First-principles data

- trigonal Al2InSbSr [No. 156], (11-20) slab, 6.8 Å thick film: PBEsol surface energy 0.55 J/m2
- alpha-Ga2O3 [No. 167], (0001) slab, 9.0 Å thick film: PBEsol surface energy 1.11 J/m2
- trigonal Cd3SSe2 [No. 164], (11-20) slab, 5.9 Å thick film: PBEsol surface energy 0.71 J/m2
- tetragonal KNi2Se2 [No. 139], (100) slab, 7.8 Å thick film: SevenNet-l3i5 (machine-learned potential) surface energy 0.25 J/m2
- orthorhombic CdMg4O5 [No. 71], (010) slab, 6.5 Å thick film: PET-OMat-S (machine-learned potential) surface energy 0.68 J/m2
- trigonal BaCd2P2 [No. 164], (10-11) slab, 3.4 Å thick film: PBE+D4 (remark: doubtful: it includes the strain energy of another functional's geometry) surface energy 0.59 J/m2
- trigonal MnOSZn [No. 156], (11-20) slab, 7.3 Å thick film: LDA+U (remark: doubtful: it includes the strain energy of another functional's geometry) surface energy 0.64 J/m2
- fluorite-type CoSi2 [Fm-3m], (110) surface, 9.4 Å film: SevenNet-0 (machine-learned potential) surface energy 0.99 J/m2
- lautite (AsCuS), (010) slab, 7.7 Å thick film: PBE surface energy 0.37 J/m2
- RhCuAl2 [P4/mmm], (110) surface, 8.4 Å film: RPBE (remark: doubtful: it includes the strain energy of another functional's geometry) surface energy 1.32 J/m2
- epsilon-In2S3, (0001) slab, 5.9 Å thick film: PBEsol surface energy 0.34 J/m2
- rhombohedral BGaP2 [No. 160], (11-20) slab, 3.5 Å thick film: MACE-MPA-0+D3(BJ) (machine-learned potential) surface energy 0.79 J/m2
- lacunar spinel GaSe8Ta4, (001) slab, 5.2 Å thick film: r2SCAN+rVV10 (remark: doubtful: it includes the strain energy of another functional's geometry) surface energy 0.52 J/m2
- tetragonal CsO2, (100) slab, 4.5 Å thick film: optB86b-vdW (remark: doubtful: it includes the strain energy of another functional's geometry) surface energy 0.30 J/m2
- Ti5NbN6 [C2/m], (100) surface, 9.0 Å film: PET-MAD-S 1.6 (machine-learned potential) surface energy 2.93 J/m2
- monoclinic BiIn2Sb [No. 11], (010) slab, 9.7 Å thick film: SevenNet-l3i5 (machine-learned potential) surface energy 0.35 J/m2
- B20 GeRu [No. 198], (001) slab, 7.2 Å thick film: PBEsol surface energy 1.94 J/m2
- hexagonal HfMoN2 [No. 187], (11-20) slab, 7.4 Å thick film: PBE surface energy 2.09 J/m2
- rhombohedral Hg5S3Te2 [No. 160], (11-20) slab, 4.4 Å thick film: PET-OMat-S (machine-learned potential) surface energy 0.04 J/m2
- hcp Pd [No. 194], (10-10) slab, 9.4 Å thick film: MEAM (force field) surface energy 1.40 J/m2; vs observed: Pd (fcc, Fm-3m): mean surface energy = 2.1 J/m²
- Ta3Ge4Si2 [C2], (001) surface, 6.7 Å film: optB88-vdW (remark: doubtful: it includes the strain energy of another functional's geometry) surface energy 2.05 J/m2
- monoclinic AlAs2In2P [No. 8], (010) slab, 8.4 Å thick film: PET-MAD-S 1.6 (machine-learned potential) surface energy 0.68 J/m2
- hexagonal CSi [No. 194], (10-10) slab, 9.9 Å thick film: MACE-MPA-0 (machine-learned potential) surface energy 1.65 J/m2; vs observed: CSi (hexagonal, P63mc): mean surface energy = 3 J/m²
- monoclinic BaSSe [No. 9], (010) slab, 4.9 Å thick film: PBE surface energy 0.35 J/m2